Simulation summary

* Si on Ga's site with added H near the interface of Al2O3 on Al0.25Ga0.75N(0001), 3.4 Å into the Al0.25Ga0.75N from interface 1, the Ga face, (0001), of Al0.25Ga0.75N against Al2O3: TASK (remark: one site in one model; shallow levels aren't counted; the passivant doesn't stay bonded at the defect) equilibrium charge state with E<sub>F</sub> = E<sub>VBM</sub> of Al<sub>0.25</sub>Ga<sub>0.75</sub>N 2 e, q (E<sub>F</sub> at Al<sub>0.25</sub>Ga<sub>0.75</sub>N CBM) 0.00 e
* near-interface Ga dangling bond (3 × N back bonds) with SH added, SiO<sub>2</sub> on polar Al<sub>0.25</sub>Ga<sub>0.75</sub>N faces, 0.6 Å into the Al0.25Ga0.75N from interface 1, the metal face, (0001), of Al0.25Ga0.75N against SiO2: HSE06 hybrid DFT (remark: one site in one model; shallow levels aren't counted; a lower structure may be missing; the passivant also bonds to other atoms; the passivant doesn't stay bonded at the defect; the defect moves or rebonds away from this site; a nearby site is lower; a lower state of another sort isn't counted; its depth differs with its charge) equilibrium charge state with E<sub>F</sub> = E<sub>VBM</sub> of Al<sub>0.25</sub>Ga<sub>0.75</sub>N 2 e, q (E<sub>F</sub> at Al<sub>0.25</sub>Ga<sub>0.75</sub>N CBM) 0.00 e
* O atom taking the place of an N dangling-bond atom backed by two Si and one Ga, near the interface of Si<sub>3</sub>N<sub>4</sub> deposited on polar-face Al<sub>0.25</sub>Ga<sub>0.75</sub>N, 1.4 Å into the amorphous Si3N4 from interface 1, the metal face, (0001), of Al0.25Ga0.75N against Si3N4: HISS (remark: one site in one model; shallow levels aren't counted; the defect moves or rebonds away from this site; the carrier is trapped on other atoms nearby; its depth differs with its charge) equilibrium charge state with E<sub>F</sub> = E<sub>VBM</sub> of Al<sub>0.25</sub>Ga<sub>0.75</sub>N 1 e, q (E<sub>F</sub> at Al<sub>0.25</sub>Ga<sub>0.75</sub>N CBM) -2 e